Within PBEsol, TiTa6 (R-3) (+2.25% biaxial strain in the (0001) plane) (remark: doubtful) is found to have an energy difference ΔE with respect to the unstrained lattice of 12.56 meV atom⁻¹.
ordered Sn0.25Ge0.75Te (C2/m) (-0.8% uniaxial strain along [001]) was studied in PBEsol, where its energy difference ΔE with respect to the unstrained lattice equals 0.434 meV atom⁻¹ and its σ (uniaxial, tension positive) equals -0.601 GPa.
GaAl3N4 (P-43m) (+1% biaxial strain in the (001) plane) was studied in PET-OMAD-S (machine-learned potential), where its energy difference ΔE with respect to the unstrained lattice equals 1.805 meV atom⁻¹ and its average in-plane stress (tensile positive) equals 2.624 GPa.
Sn3Ge3N8 (Pm) (+0.75% biaxial strain in the (001) plane) was studied in PBEsol, where its energy difference ΔE with respect to the unstrained lattice equals 0.743 meV atom⁻¹ and its average in-plane stress (tensile positive) equals 1.435 GPa.
Within PET-MAD-S 1.6 (machine-learned potential), LS2 (Ccc2) (+2% biaxial strain in the (001) plane) is found to have an energy difference ΔE with respect to the unstrained lattice of 4.993 meV atom⁻¹ and an average in-plane stress (tensile positive) of 3.482 GPa.
Ni4Cd3Si3 (Pm) (+1.6% biaxial strain in the (100) plane) was studied in SevenNet-l3i5 (machine-learned potential), where its energy difference ΔE with respect to the unstrained lattice equals 4.193 meV atom⁻¹ and its average in-plane stress (tensile positive) equals 2.752 GPa.
Cu6TaVSe8 (P-4m2) (+2% biaxial strain in the (001) plane, other dimensions held) was studied in MACE-MPA-0 (machine-learned potential), where its energy difference ΔE with respect to the unstrained lattice equals 4.536 meV atom⁻¹ and its average in-plane stress (tensile positive) equals 1.508 GPa.
Within CHGNet 0.3.0 (machine-learned potential), Ba2RuNbO6 (P4/mmm) (+3% uniaxial strain along [110], other dimensions held) is found to have an energy difference ΔE with respect to the unstrained lattice of 7.267 meV atom⁻¹ and a σ (uniaxial, tension positive) of 5.518 GPa.
Within PBE, Li2Ag2Sn2Sb3As (Fmm2) (-2.4% biaxial strain in the (100) plane, other dimensions held) is found to have an energy difference ΔE with respect to the unstrained lattice of 10.21 meV atom⁻¹ and an average in-plane stress (tensile positive) of -2.601 GPa.
Hf4Co7Ge6 (Im-3m) (-3% biaxial strain in the (001) plane) was studied in PET-MAD-S 1.6 (machine-learned potential), where its energy difference ΔE with respect to the unstrained lattice equals 27.64 meV atom⁻¹ and its average in-plane stress (tensile positive) equals -11.17 GPa.
Within RPBE, WMo (Cmmm) (-1.2% biaxial strain in the (001) plane) (remark: doubtful) is found to have an energy difference ΔE with respect to the unstrained lattice of 7.375 meV atom⁻¹.
silicon dioxide (P6422) (-1.2% biaxial strain in the (11-20) plane) was studied in PBEsol, where its energy difference ΔE with respect to the unstrained lattice equals 2.541 meV atom⁻¹ and its average in-plane stress (tensile positive) equals -2.453 GPa.
W3Re (P2/m) (+2% biaxial strain in the (001) plane, other dimensions held) was studied in EAM (force field), where its energy difference ΔE with respect to the unstrained lattice equals 28.89 meV atom⁻¹ and its average in-plane stress (tensile positive) equals 14.29 GPa.
Within PET-MAD-S 1.6 (machine-learned potential), Ba3SrNb2O9 (P-3m1) (+3% biaxial strain in the (0001) plane) is found to have an energy difference ΔE with respect to the unstrained lattice of 15.01 meV atom⁻¹ and an average in-plane stress (tensile positive) of 5.109 GPa.
dimagnesium plumbide (Fm-3m) (+1.5% biaxial strain in the (001) plane) was studied in r2SCAN, where its energy difference ΔE with respect to the unstrained lattice equals 3.187 meV atom⁻¹ and its average in-plane stress (tensile positive) equals 1.231 GPa.
Within PET-OMat-S (machine-learned potential), In2AlPAs2 (Imm2) (+1.5% shear strain between [010] and [001]) is found to have an energy difference ΔE with respect to the unstrained lattice of 0.768 meV atom⁻¹ and a shearing stress of 0.623 GPa.
In4Ga2P3As3 (Cm) (-1.5% biaxial strain in the (001) plane) was studied in PBE, where its energy difference ΔE with respect to the unstrained lattice equals 4.391 meV atom⁻¹ and its average in-plane stress (tensile positive) equals -1.826 GPa.
Within PET-OMat-S+D3(BJ) (machine-learned potential), ordered RuGe0.75Si0.25 (R3) (-2% biaxial strain in the (0001) plane) is found to have an energy difference ΔE with respect to the unstrained lattice of 13.77 meV atom⁻¹ and an average in-plane stress (tensile positive) of -8.101 GPa.
NaLiCu2Se2 (Immm) (+1% biaxial strain in the (001) plane) was studied in PET-OMat-S+D3(BJ) (machine-learned potential), where its energy difference ΔE with respect to the unstrained lattice equals 0.486 meV atom⁻¹ and its average in-plane stress (tensile positive) equals 0.333 GPa.
Within PBE, HgBa2Ca2Cu3O8 (P4/mmm) (+1% biaxial strain in the (001) plane, other dimensions held) is found to have an energy difference ΔE with respect to the unstrained lattice of 2.297 meV atom⁻¹ and an average in-plane stress (tensile positive) of 2.601 GPa.
pyrophanite (manganese(II) titanate) (R-3) (+2% uniaxial strain along [0001], other dimensions held) was studied in MACE-MPA-0 (machine-learned potential), where its energy difference ΔE with respect to the unstrained lattice equals 3.459 meV atom⁻¹ and its σ (uniaxial, tension positive) equals 4.820 GPa.
Ga2AlAsSb2 (Imm2) (-2% biaxial strain in the (001) plane) was studied in PET-MAD-S 1.6 (machine-learned potential), where its energy difference ΔE with respect to the unstrained lattice equals 5.933 meV atom⁻¹ and its average in-plane stress (tensile positive) equals -1.829 GPa.
InGa3As2Sb2 (P3m1) (+2.4% biaxial strain in the (0001) plane, other dimensions held) was studied in AM05, where its energy difference ΔE with respect to the unstrained lattice equals 12.19 meV atom⁻¹ and its average in-plane stress (tensile positive) equals 2.712 GPa.
NiAl7 (I4/mmm) (+2.4% biaxial strain in the (001) plane) was studied in MEAM (force field), where its energy difference ΔE with respect to the unstrained lattice equals 6.730 meV atom⁻¹ and its average in-plane stress (tensile positive) equals 2.902 GPa.
Within PBEsol, TiSO5 (Pnma) (-1% uniaxial strain along [010]) is found to have an energy difference ΔE with respect to the unstrained lattice of 0.665 meV atom⁻¹ and a σ (uniaxial, tension positive) of -1.310 GPa.
Within PBE, cubic gallium(III) antimonide (+3% uniaxial strain along [110], other dimensions held) is found to have an energy difference ΔE with respect to the unstrained lattice of 6.579 meV atom⁻¹ and a σ (uniaxial, tension positive) of 2.409 GPa.
Within PBE+D3(BJ), stannous oxide (Pmn21) (+1.8% shear strain between [001] and [100]) is found to have an energy difference ΔE with respect to the unstrained lattice of 0.447 meV atom⁻¹ and a shearing stress of 0.428 GPa.
Sn3GeSi8 (Cm) (+1% uniaxial strain along [010]) was studied in PET-OMAD-S (machine-learned potential), where its energy difference ΔE with respect to the unstrained lattice equals 0.690 meV atom⁻¹ and its σ (uniaxial, tension positive) equals 0.942 GPa.
Within GFN1-xTB (tight binding), ZrTi5N6 (C2/m) (+2% biaxial strain in the (001) plane, other dimensions held) is found to have an energy difference ΔE with respect to the unstrained lattice of 12.46 meV atom⁻¹ and an average in-plane stress (tensile positive) of 9.675 GPa.
rutile stannic oxide (P42/mnm) (-1% biaxial strain in the (001) plane) was studied in PBE, where its energy difference ΔE with respect to the unstrained lattice equals 2.397 meV atom⁻¹ and its average in-plane stress (tensile positive) equals -2.721 GPa.
BiSbTe3 (P3m1) (+1.5% uniaxial strain along [11-20]) was studied in r²SCAN+D3(BJ), where its energy difference ΔE with respect to the unstrained lattice equals 1.235 meV atom⁻¹ and its σ (uniaxial, tension positive) equals 0.782 GPa.
Within GFN1-xTB (tight binding), a sheet of C (-3% biaxial strain in its plane) is found to have an energy difference ΔE with respect to the unstrained lattice of 77.07 meV atom⁻¹ and a mean in-plane 2D stress (positive = tensile) of -16.93 N/m.